With hybrid DFT (HSE06), we obtain for Hf on In's site next to a vacancy of Zn in InGaZnO4 (P2/m) (Ga and Zn ordered in rows, charge 0, spin 1/2, on the In site with 6 O at a mean 2.19 Å, about C1 symmetry, nucleus: O with 2 Ga at 1.86 to 2.18 Å and 2 Zn at 2.01 to 2.02 Å, 2.53 Å from the atom with the most spin) (remark: this charge is never the stable one) an isotropic hyperfine interaction with the oxygen-17 nucleus of -13.0 MHz, an axial component of the ¹⁷O hyperfine tensor, (A∥ − A_iso)/2 of -14.4 MHz, a ¹⁷O quadrupole coupling constant of -2.81 MHz, an EFG asymmetry (Vxx − Vyy)/Vzz of 0.27, an atomic spin population (Voronoi partitioning) of 0.079 electrons and a s-orbital spin population in the atom's PAW sphere of 0.002 electrons.